{"formula": "Si–O bond cleavage in Si(NH₂)₂(OH)-OSiH₃ (silicon oxynitride cluster model) via acid hydrolysis with H₃O⁺ in water", "case": "associative attack at 1 molar etchant, with 3 more water molecules included explicitly", "xc": "ωB97M-V/C-PCM//B3LYP-D4", "remark": "this method missed its lab check; probably overstates the barrier, as another protonated group would leave first", "Gibbs free energy of activation ΔG‡ at 25 °C for the greatest climb from the reactants or any previously reached minimum [kJ/mol]": 66.3, "lg(k/s⁻¹) per bond from Eyring theory at 25 °C and c(etchant) = 1 mol/L": 1.2}
{"formula": "HF attack on the [B(OH)₃-OH]⁻ ion in water with cleavage of its B-O bond", "case": "explicit solvation by 3 extra waters, 1 molar etchant, dissociative channel", "xc": "r2SCAN-D4/SMD//B3LYP-D4", "remark": "this method missed its lab check", "Gibbs free energy of activation ΔG‡ at 25 °C for the greatest climb from the reactants or any previously reached minimum [kJ/mol]": 30.9, "lg(k/s⁻¹) per bond from Eyring theory at 25 °C and c(etchant) = 1 mol/L": 7.4}
{"formula": "the aqueous cleavage of the Si-O bond of Si(OH)3-OH by H2F3⁻", "case": "3 further explicit waters, etchant at 1 mol/L, an alternative to the lowest path found, associative path", "xc": "r2SCAN-D4/SMD//B3LYP-D4", "remark": "this method missed its lab check", "Gibbs free energy of activation ΔG‡ at 25 °C for the greatest climb from the reactants or any previously reached minimum [kJ/mol]": 40.3}
{"formula": "aqueous cleavage of the Ge-Ge bond of Ge(GeH3)(OH)2-GeH3 (a cluster model of germanium) by water (helped by ethylenediamine)", "case": "associative attack at 1 molar etchant, with 3 more water molecules included explicitly", "xc": "ωB97M-V/SMD//B3LYP-D4", "remark": "this method missed its lab check; ωB97M-V's barriers for Ge and SiGe are far above those from measured etch rates", "Gibbs free energy of activation ΔG‡ at 25 °C for the greatest climb from the reactants or any previously reached minimum [kJ/mol]": 92.8, "lg(k/s⁻¹) per bond from Eyring theory at 25 °C and c(etchant) = 1 mol/L": -3.5, "log_10 of the per-bond second-order Eyring rate constant (M⁻¹ s⁻¹) at 25 °C in the dilute limit": -3.5}